Simulation summary

| Formula | System | Theory | Remark | Y 3d XPS chemical shift vs. Y on the La site (q = 0) [eV] | Initial-state term of ΔE_B(Y 3d) (reference: Y on the La site, defect charge 0) [eV] | Final-state screening term in ΔE_B(Y 3d) relative to Y_La(q = 0) [eV] |
|---|---|---|---|---|---|---|
| A-type lanthanum oxide | nearest-neighbor Y_La–H_i pair, charge -1, atom: Y with 7 O at 2.20 to 2.85 Å, part of the defect | r2SCAN ΔSCF | such values missed their lab check, which had only other elements | -0.21 | -0.22 | 0.01 |